First-principles data

Formula	Case	Method	Remark	Core-level Pt 4f7/2 binding energy (from the Fermi level, calibrated to one measured line) [eV]	Core-level Pt 4f7/2 binding-energy shift (relative to the substrate's own line) [eV]
clean Pt(111)	surface Pt atom (bonded to H and 9 Pt; 0.1 Å above the adsorbate-free surface's top heavy atom) beside the adsorbed product of the step NH2* → NH* + H* (earlier: NH2 is adsorbed alone), θ = 0.94 nm⁻²	PBEsol ΔSCF on r2SCAN+rVV10 geometries	the program warned about the relaxation's electronic state; the product may have lower forms	71.48	0.42